Simulation summary

crystal  space group  method  remark  S<sub>F</sub>, summed over both spins [Å⁻²]  Fermi velocity averaged over the Fermi surface [×10⁵ m/s]  electronic density of states at the Fermi energy, N(E<sub>F</sub>) [states/(eV atom)]
LuNi2Si2  I4/mmm  GGA-PBEsol  not checked against measurements  32.2  5.16  0.660
B2 Co1 W2  Immm  TASK  not checked against measurements  28.8  4.54  0.457
Cu2 La1  P6/mmm  HSE  not checked against measurements  26.6  7.31  0.490
Ca1 Ge2 Ni2  I4/mmm  HSE  not checked against measurements; this method has a lower state, which isn't used  31.6  7.47  0.446
B1 Rh1  P6<sub>3</sub>/mmc  TASK  not checked against measurements  16.7  9.28  0.119
Hf2 Si1  I4/mcm  TASK  not checked against measurements  14.6  6.00  0.338
CuBe2  Fd-3m  r²SCAN  not checked against measurements  22.9  9.42  0.139
Ru2Al3  I4/mmm  TASK  not checked against measurements  17.9  7.29  0.212
Li5 N3 Ni3  P-62m  TASK  not checked against measurements  26.6  6.61  0.280
hexagonal TaB<sub>2</sub>  -  GGA-PBEsol  not checked against measurements  53.3  9.90  0.318
La1 Os2 Si2  I4/mmm  HSE  not checked against measurements  18.3  6.98  0.330
B2 Co1 Mo2  Immm  LAK  not checked against measurements  29.8  3.88  0.546
B2 MgRh  -  r2SCAN with spin–orbit coupling  not checked against measurements  39.3  8.07  0.452
Cu3Au-type Mg<sub>3</sub>In  -  HSE  not checked against measurements  32.8  13.1  0.357
Si2 Zr1  Cmcm  LAK  not checked against measurements  12.6  7.04  0.198
In3 Mg1  Pm-3m  LAK  not checked against measurements  32.4  15.5  0.325
cubic Laves phase Al<sub>2</sub>Lu  Fd-3m  HSE  not checked against measurements  21.2  6.32  0.454
YAu2Si2  I4/mmm  HSE  not checked against measurements  17.0  9.76  0.219
LuOs2  P63/mmc  LAK  not checked against measurements  28.3  3.52  0.986
Lu1 Si1  Cmcm  TASK  not checked against measurements  18.7  6.54  0.368
Ga2 Li1 Ru1  Fm-3m  r²SCAN  not checked against measurements  34.8  8.07  0.390
FeB-type TiSi  Pnma  HSE  not checked against measurements  8.81  4.83  0.173
Re1 Ti1  Pm-3m  TASK  not checked against measurements  49.0  8.12  0.685
LaNi2Si  R-3m  r2SCAN with spin–orbit coupling  not checked against measurements  25.9  5.89  0.546